Computed values

compound  symmetry  case  functional  remark  defect formation energy [eV]
Ti2TaSi6  C222  neutral Ta-on-Ti antisite, 36-atom cell, from the pure elements  SOGGA  doubtful: it includes the strain energy of another functional's geometry  0.07
V$_{15}$W  #65  neutral Va$_\text{V}$ defect (site 4 of 7), W-rich environment, 32 atoms per supercell  r2SCAN  -  2.89
MgCo  #227  neutral N$_\text{i}$ defect, Mg-rich environment, 24 atoms per supercell  LDA  doubtful: it includes the strain energy of another functional's geometry  -1.16
SrSnP$_{2}$O$_{8}$  #147  neutral H$_\text{i}$ defect, relative to the pure elements, supercell of 36 atoms  SevenNet-0 (machine-learned potential)  -  0.08
trigonal HfS₂Se₂Ta  P3m1, trigonal  Se_S⁰ center (next to 3 Ta), 24-atom cell, μi = μi(pure element)  mBEEF  doubtful: it includes the strain energy of another functional's geometry  0.41
Sn5Ge4Si  Cm  neutral Sn vacancy (site 1 of 5), 30-atom cell, from the pure elements  PBEsol  -  1.74
triclinic HfPd₃Te₁₀V  P1, triclinic  Va_Te⁰ center (site 9 of 10), 30-atom cell, μi = μi(pure element)  SevenNet-l3i5 (machine-learned potential)  -  0.50
SrMgAgAl$_{2}$  #44  neutral Va$_\text{Al}$ defect (5-fold site), relative to the pure elements, supercell of 25 atoms  r²SCAN+D3(BJ)  -  1.16